{"formula": "Si-terminated C54-TiSi2(111) surface with one Si atom at 3.1 Å depth replaced by P", "case": "indices refer to a cell with a < b < c", "xc": "BEEF-vdW on rescaled rev-vdW-DF2 geometries", "remark": "the same calculation in rev-vdW-DF2 missed its lab check on pure metals; the clean surface is partly reconstructed", "ΔE_sub (P from PH3(g) − 3/2 H2(g), Si to Si(s)) [eV]": -0.39, "energy of segregation from the corresponding site 4.4 Å deep to this site (negative if favorable) [eV]": 0.04}
{"formula": "O in place of one Si atom 0.4 Å below the Sc-terminated ScSi(010) surface", "case": "axes c < a < b, O relaxes off the site", "xc": "r2SCAN+rVV10 on rescaled rev-vdW-DF2 geometries", "remark": "the same calculation in rev-vdW-DF2 missed its lab check on pure metals; metastable, as a structure with a displaced host atom lies lower", "E_sub (O from H2O(g) − H2(g), Si to Si(s)) [eV]": -0.47, "energy of segregation from the corresponding site 5.4 Å deep to this site (negative if favorable) [eV]": -0.53}